Simulation summary

We ran GGA-PBE on TaSTe (F-43m) (on the lattice of ReSTe) and found that its avg. NN distance rNN is 2.558 Å and its average of the 3 shortest interatomic distances from the Ta site is 2.420 Å.
We ran LDA on an isolated sheet of TaS2 (-0.8% biaxial strain in its plane) and found that its average DOS within approximately ±0.2 eV of the Fermi level is 0.691 states/eV per atom.